[HSE06@PBE] Si3Ge (space group P-4m2): computed Eg = 0.89 eV
[PBE] monoclinic Ge1 Si1 Ti1 (space group C2/c, #15), (001)-oriented surface, film 8.7 angstroms in thickness: average distance from each atom to its closest neighbor = 2.534 Å, slab thickness between the outermost nuclei = 6.971 Å, closest atom–atom distance = 2.442 Å
[PET-OMat-S (machine-learned potential)] trigonal ordered Hf₀.₅Zr₀.₅N (space group P-3m1, #164), neutral Hf vacancy, relative to the pure elements, supercell of 32 atoms: defect formation energy = 3.93 eV
[HSE06@PBE] zabuyelite (Li₂CO₃) (space group C2/c, #15), (001)-oriented surface, film 5.8 angstroms in thickness: CBM depth below vacuum = 0.77 eV
[PBEsol] θ-Al₂Cu, Ag-for-Cu substitution, 1-in-8 replacement: average DOS within approximately ±0.4 eV of the Fermi level = 0.348 states/eV per atom
[BLYP] Ga2AlAs3 (space group P2), Sb substituting for As (next to 2 Al and 2 Ga), 1 in 12: computed widest DOS gap near the Fermi level EF = 0.323 eV, computed HOMO-LUMO gap = 0.323 eV
[PBEsol] trigonal Al3 Cu1 (space group P-3m1, #164), Cd-for-Al substitution (next to 9 Al and 3 Cu), 1-in-27 replacement: average DOS within approximately ±0.4 eV of the Fermi level = 0.330 states/eV per atom
[PBE] tetragonal Ce1 Ge1 Ni2 Si1 (space group I4mm, #107), (100)-oriented surface, film 6.1 angstroms in thickness: E_surf = 1.56 J/m^2
[PBE] orthorhombic ordered CsCl₀.₆Br₀.₄ (space group Cmmm, #65), neutral Br vacancy, periodic cell with 30 atoms (remark: doubtful): total spin moment ms of the cell = 0.000 μ_B, largest local magnetic moment (spin contribution) = 0.000 μ_B
[PBE+D3(BJ)] rhombohedral ordered CdS₀.₅Se₀.₅ (space group R3m, #160), (11-20)-oriented surface, film 8.4 angstroms in thickness: ionization potential = 5.86 eV
[PET-OMat-S (machine-learned potential)] monoclinic Pd1 Si2 Ti1 (space group P2₁/m, #11), (010)-oriented surface, film 5.3 angstroms in thickness: E_surf = 1.27 J/m^2
[LDA] CuCrS2 (space group R3m), Co substituting for Cr, under +3% of biaxial strain in the (0001) plane, 25% Co (remark: doubtful: the moment doesn't fit the electron count, so bands are partly filled on this k-mesh): total spin moment ms of the cell = 8.283 μ_B, largest local magnetic moment (spin contribution) = 2.556 μ_B
[r2SCAN] tetragonal Ba3 O7 Zr2 (space group I4/mmm, #139): unit cell dimension a = 4.203 Å, c = 21.85 Å
[PBEsol] C11b TaNi₂, (001)-oriented surface, film 7.8 angstroms in thickness: average DOS within approximately ±0.2 eV of the Fermi level = 0.877 states/eV per atom
[PBEsol] rhombohedral Ga1 In1 S3 (space group R3c, #161), (11-20)-oriented surface, film 12.7 angstroms in thickness (remark: doubtful: the cells may differ in a second way, such as a distortion that only some of them made, so their differences needn't come from the stated change): E_surf = 0.26 J/m^2
[LDA] rhombohedral Bi2 Te3 (space group R-3m, #166), sheet, 3-layer: ionization potential = 5.12 eV; vs experiment: Bi2 Te3 (R-3m): ionisation energy = 5.3 eV (photoemission threshold)
[PBE] orthorhombic Hf1 Mo2 W2 Zr1 (space group Imm2, #44): average distance d_avg from Mo to the 6 nearest atoms = 2.688 Å
[PBEsol] Mg3SbBi (space group P3m1), Li substituting for Mg (next to 3 Bi and 3 Sb), under -0.8% of biaxial strain in the (0001) plane, 1 in 18: energy of substitution = -0.13 eV
[MACE-MPA-0 (machine-learned potential)] HfTa4C5 (space group C2/m), neutral Ta vacancy (site 2 of 2), 30-atom cell, from the pure elements: defect formation energy = 4.57 eV
[PBE] rock-salt HfC (space group Fm-3m, #225): unit cell dimension a = 4.652 Å, density ρ = 12.57 g cm⁻³, average distance from each atom to its closest neighbor = 2.326 Å, closest atom–atom distance = 2.326 Å; vs experiment: a = 4.64 Å, density = 12.7 g/cm³ (face-centred cubic, theoretical density)
[PBE] InAuNiSn (space group P3m1), (11-20) surface, 4.2 Å film: E_surf = 0.79 J/m^2
[r2SCAN] tetragonal As2 Co2 Th1 (space group P4/nmm, #129), (100)-oriented surface, film 6.2 angstroms in thickness (remark: doubtful): work function = 3.82 eV
[LDA] CoCrCl6, sheet: magnetic moment per atom = 0.38 μ_B/atom
[PET-MAD-S 1.6 (machine-learned potential)] tetragonal Co1 Ru1 Si2 (space group P4/mmm, #123), (110)-oriented surface, film 8.2 angstroms in thickness: E_surf = 1.28 J/m^2